DFT results

| Compound | Symmetry | Case | Theory | Surface formation energy [J/m2] |
|---|---|---|---|---|
| FeMn3 (01-15) | R-3m, #166 | - | r2SCAN | 1.69 |
| MnVTi2 (210) | Fm-3m, #225 | - | r2SCAN | 2.05 |
| V6CSb2Te2 | R-3m | (11-20) surface | PBEsol | 1.18 |
| NiMn3Sc2 (10-11) | R-3m, #166 | - | r2SCAN | 1.73 |
| GaCoMn2 (001) | P4/mmm, #123 | - | r2SCAN | 1.83 |
| c-Zr3N4 (100) | - | - | r2SCAN | 2.10 |
| NbKSe2 (11-20) | R3m, #160 | - | r2SCAN+rVV10 | 0.60 |
| CdBaPF (0001) | R-3m, #166 | - | r2SCAN | 0.35 |